Simulation summary

| formula | symmetry | case | method | remark | result | lab value |
|---|---|---|---|---|---|---|
| GeSi3 | No. 156 | Si-site Al (site 3 of 6), 1 in 24 | AM05 | doubtful: it includes the strain energy of another functional's geometry | substitution energy 0.88 eV | - |
| Cd3Hg4ZnS8 | No. 6 | Cd-site Ga (site 3 of 3), 1 in 6 | r2SCAN meta-GGA | - | substitution energy 0.86 eV | - |
| Ta2Nb2Ru5Co | Cm | - | rev-vdW-DF2 | - | density of states within about 0.4 eV of the Fermi level 0.648 states/eV per atom | - |
| Ru2Co2NiSi10 | - | (110) thin film, about 9 Å thick (on the ordered crystal's own axes), with W for the outermost Co | HSE06 hybrid DFT | - | work function 4.17 eV | - |
| HfFe4Pt | F-43m | neutral Pt-on-Fe antisite, 24-atom cell, from the pure elements | DFT-LDA | doubtful: it includes the strain energy of another functional's geometry | formation energy -0.94 eV | - |
| Cs2MoO2S2(001) surface | No. 15 | 4.4 Å film | HSE06 hybrid DFT | - | ionization potential 5.89 eV | - |
| Al6P5Sb | No. 156 | - | DFT (PBEsol) | - | density of states within about 0.4 eV of the Fermi level 0.066 states/eV per atom | - |
| LaPdAuSn2(100) surface | No. 129 | 6.9 Å film | HSE06 hybrid DFT | doubtful: it includes the strain energy of another functional's geometry | surface energy 1.03 J/m² | - |
| chalcopyrite MgGeP2 | - | Mg-site Na, 1 in 8 | r2SCAN meta-GGA | - | net spin moment of the cell 0.998 μB; largest spin moment on one atom 0.107 μB | - |
| Ga3Al2P4Sb(010) surface | No. 44 | 5.9 Å film | r2SCAN+rVV10 | doubtful | work function 4.95 eV | - |
| SnCl2 | No. 12 | - | r2SCAN meta-GGA | - | computed widest gap near the Fermi level 2.297 eV; computed gap between filled and empty levels 2.297 eV | SnCl2 (Pnma): band gap 3.9 eV |
| CaSe | No. 194 | - | r2SCAN meta-GGA | - | volume 32.0 Å³ per atom | - |
| SnSSe | No. 12 | two-dimensional structure, 1 layer | HSE06+D3 | - | mean distance to the nearest neighbour 2.609 Å; height between the outermost atoms 3.197 Å; lattice constant a 3.732 Å; lattice constant b 6.448 Å | - |
| SnGeS2Se2 | P222 | - | DFT-LDA | doubtful | hole mass (harmonic mean over directions) 8.359 m_e | - |
| WSnS4 | No. 8 | two-dimensional structure, 2 layers | r2SCAN+rVV10 | - | work function 6.06 eV | - |
| MnCo5Ga6(001) surface | No. 71 | 12.0 Å film | PBEsol+DMFT | - | largest lasting moment of a d shell in the paramagnet 3.023 μB; largest instantaneous moment of a d shell 3.272 μB | - |
| Cu3AgGe2S6 | No. 1 | - | PBEsol+D3(BJ) | doubtful: it includes the strain energy of another functional's geometry | formation energy -0.34 eV per atom | - |
| CaTl3 | Pm-3m | (111) surface, 16.5 Å film | HSE06 hybrid DFT | - | computed band gap 0.00 eV | bulk CaTl3 (Pm-3m): band gap 0 eV (a metal, no gap) |
| Ti8Ta(110) surface | No. 139 | 12.2 Å film | HSE06 hybrid DFT | doubtful: it includes the strain energy of another functional's geometry | surface energy 1.83 J/m² | - |
| Al2BAs3(010) surface | No. 44 | 5.7 Å film | r2SCAN meta-GGA | - | electron affinity 4.46 eV | - |
| Ru2Co3Al5 | P4/mmm | (110) surface, 8.2 Å film | HSEsol | doubtful: it includes the strain energy of another functional's geometry | surface energy 2.68 J/m² | - |
| RuPt3(110) surface | No. 123 | 9.7 Å film | HSE06 hybrid DFT | - | work function 5.50 eV | - |
| PtTeSe4 | P-1 | sheet, 3 layers | rVV10 | - | electron affinity 4.93 eV | - |
| In3BAs2Sb2 | No. 1 | In-site Ge (site 1 of 3), 1 in 12 | SevenNet-l3i5 (machine-learned potential) | - | substitution energy 0.42 eV | - |